DFT results

r2SCAN+rVV10 gives CsRbS2 [Pmmn, No. 59] a net spin moment of 0.00 μB per atom.
DFT (r2SCAN) gives Zr3Pb2H4 [I4/mmm, No. 139] a net spin moment of 0.00 μB per atom.
DFT (r2SCAN) gives monoclinic rubidium molybdate a net spin moment of 0.00 μB per atom.
DFT-PBE gives LaIr [Fm-3m, No. 225] a net spin moment of 0.00 μB per atom.
DFT (r2SCAN) predicts that HfSiAs [I4/mmm] has a net spin moment of 0.00 μB per atom.
DFT (r2SCAN) gives Ti2NiSn [P-4m2, No. 115] (remark: the magnetic order is undecided) a net spin moment of 0.10 μB per atom.
hybrid DFT (HSE06) predicts that TlAlSe2 [I4/mcm, No. 140] has a net spin moment of 0.00 μB per atom.
DFT (r2SCAN) gives LaEu2O4Br [R-3m, No. 166] a net spin moment of 1.50 μB per atom.
DFT (r2SCAN) predicts that Rb2B9C2N7 [Amm2, No. 38] has a net spin moment of 0.00 μB per atom.
DFT (r2SCAN) predicts that Ba2MoO5 [Pnma, No. 62] has a net spin moment of 0.00 μB per atom.
DFT (r2SCAN) gives PaReO6 [Fd-3m, No. 227] a net spin moment of 0.00 μB per atom.
r2SCAN+rVV10 predicts that LuCBr [C2/m, No. 12] has a net spin moment of 0.00 μB per atom.